Computed values

Au2Pt3 (space group R-3m, rhombohedral) / DFT-r2SCAN / atomic volume 16.1 A^3/atom
CoFe2 (space group I4/mmm, tetragonal), P = 8 GPa / DFT-r2SCAN / atomic volume 11.1 A^3/atom